Simulation summary

- wurtz-stannite Ag2ZnSiS4: r2SCAN stiffness coefficient c11 96.3 GPa, stiffness coefficient c12 48.6 GPa, stiffness coefficient c13 36.4 GPa, stiffness coefficient c22 99.6 GPa, stiffness coefficient c23 58.2 GPa, stiffness coefficient c33 122 GPa
- ZrPt4Zn3 (Pmma): r2SCAN 4d-projected local density of states at the Fermi level per eV per zirconium atom 0.46, 5d-projected local density of states at the Fermi level per eV per platinum atom 0.13, 3d-projected local density of states at the Fermi level per eV per zinc atom 0.006
- SrAlSiH (P3m1): r²SCAN shifted to the HSE06 gap calculated blueshift of the absorption onset from the bandgap 0.58 eV, absorption threshold for vertical transitions at α = 10 μm⁻¹ 2.11 eV, absorption coefficient at 589 nm from direct transitions 10 per μm, theoretical maximum power conversion efficiency of a 0.5 μm thick solar cell from direct absorption 16.5 %
- Sr3AlP3 (Cmce): r²SCAN+rVV10 Al–P nearest-neighbor distance 2.39 Å, Sr–P nearest-neighbor distance 3.04 Å
- FrS2AtO8 (C2/m): r2SCAN S–O nearest-neighbor distance 1.44 Å, At–O nearest-neighbor distance 2.21 Å, Fr–O nearest-neighbor distance 3.32 Å
- LaSc2Fe (P4/mmm): r2SCAN unsigned quadrupole coupling constant (QCC) of Sc 2.43 MHz, highest NQR transition frequency for Sc 0.521 MHz, Vzz at the Fe nucleus 2.97 ×10²¹ V/m², ηQ(Fe) 0.00
- RbHgBrCl2 (Cmcm): r²SCAN + SOC hole-band spin splitting 0.00 meV, spin-splitting parameter α of the valence band 0.00 eV Å, spin-orbit-induced spin splitting in the conduction band 0.00 meV, linear spin-splitting coefficient of the conduction band 0.00 eV Å
- Li2BaGeSeS3 (Cm): r2SCAN calculated Eg (direct) 2.33 eV
- pyrochlore Tm2Mn2O7: r²SCAN+U (remark: 4f levels left out; 4f moments left out) pressure derivative of the band gap 25.8 meV/GPa, calculated volumetric deformation potential of the energy gap -5.59 eV, calculated rate of change of the minimum vertical gap with the natural logarithm of volume -6.16 eV, relative change in magnetic moment per unit volumetric strain, (dM/M)/(dV/V) 0.59, B 217 GPa
- C2H2BNF4 (P2_1): r²SCAN+rVV10 average Bader charge of C 0.92 e, average Bader charge of H 0.17 e, average Bader charge of B 2.50 e, average Bader charge of N -1.47 e, average Bader charge of F -0.80 e
- Sr2Pt4InAs3 (P-4m2): r2SCAN wavelength of the dip in R(λ) 420 nm, reflectivity at the dip 32 %
- NdIrIn2 (Cmcm): r2SCAN 5d-projected local density of states at the Fermi level per eV per neodymium atom 0.85, 5d-projected local density of states at the Fermi level per eV per iridium atom 0.41, 5s-projected local density of states at the Fermi level per eV per indium atom 0.052, 5p-projected local density of states at the Fermi level per eV per indium atom 0.43